First-principles data

TiMoReS6 [Cm]; r2SCAN+D3(BJ); formation energy -1.09 eV/atom
SnSi7 [I-42m], Sn-site Sb (SbSn), substituted fraction x = 1/4; r2SCAN meta-GGA; lattice constant a 5.601 Å; lattice constant c 11.02 Å; mean distance from the doped site to its 4 nearest neighbours 2.605 Å; change in volume per atom -0.211 %
Rb2CaSn2Se4 [C2/m]; DFT (PBEsol); computed band gap 0.67 eV
TiSb2P2 [Amm2]; DFT (PBEsol); mean distance from Sb to its 2 nearest neighbours 2.616 Å